Simulation summary

Zr2Pt2AlBi (1 1 0) surface (I-42d, no. 122), d_slab = 11.2 Å
functional: optB88-vdW
remark: doubtful: it includes the strain energy of another functional's geometry
surface energy σ: 1.8 J m⁻²